MACE-MPA-0 (machine-learned potential) predicts that ordered SnS₁.₂₅Se₀.₇₅ (Cm) (Cm chemical order, 33% hetero-pairs) (remark: doubtful: it includes the strain energy of another functional's geometry) has a heat of formation of -0.4 eV atom⁻¹.
PBE gives cubic perovskite BaZrO₃ (biaxially strained by +0.8% in the (110) plane) a D_calc of 5.978 g cm⁻³, a mean NN distance of 2.295 angstrom, a shortest bond length from Ba to its first coordination sphere of 2.980 angstrom, a longest Ba–neighbour distance in the first coordination sphere of 3.019 angstrom and a lattice strain perpendicular to the (110) planes of -0.526 %. Measurements on unstrained BaZrO3 (cubic, Pm-3m) find a density of 6.26 g/cm³ (theoretical density).
HSE06@PBE gives HfZrO4 (Cmmm) (-1.6% uniaxial strain along [001]) a calculated minimum direct band gap of 5.593 eV.
HSE06@PBE gives a nanosheet of ordered W₀.₅Mo₀.₅O₃ (remark: doubtful) an E_vac − E_VBM of 9.4 eV.
PBEsol predicts that wurtzite GaAs (P6₃mc) has a calculated minimum direct band gap of 0.439 eV. When GaAs (F-43m) is measured, the band gap is 1.35 eV (direct).
rev-vdW-DF2 gives Sn₂OF₂ (C2/m) (biaxially strained by -0.8% in the (100) plane) (remark: doubtful: the cell may not be fully relaxed) a total energy per atom referenced to zero strain of 0.611 meV per atom and a half-trace of the in-plane stress tensor (compression negative) of -0.361 GPa.
r2SCAN predicts that the Ta-Cu-Al compound TaCu₂Al (P4mm) has a lowest q = 0 optical phonon frequency ν_opt (minus sign if imaginary) of 126.5 cm⁻¹.
PET-OMAD-S (machine-learned potential) gives CaCN₂ (R-3m) (strained +3% in shear between [0001] and [1-100]) a total energy per atom referenced to zero strain of 0.278 meV per atom and a shear stress σ_s of 0.210 GPa.
MACE-MPA-0 (machine-learned potential) predicts that YSbTe4 (P-6m2) (at 1.5 GPa) has an atomic volume of 32 Å^3/atom.
r²SCAN+SOC gives CaTiO₃ (calcium titanium oxide) (P4mm) (remark: doubtful) a m_h* (harmonic average over directions) of 1.315 mₑ.
GFN1-xTB (tight binding) predicts that ordered Ga₀.₅Al₀.₅P₀.₇₅As₀.₂₅ (Amm2) (ε_[010] = +1.2%, uniaxial) has a total energy per atom referenced to zero strain of 0.866 meV per atom and an axial stress under uniaxial loading (tensile positive) of 1.082 GPa.
RPBE predicts that PbMg₅SeTe₅ (P3m1) has a calculated electronic band gap of 1.6 eV.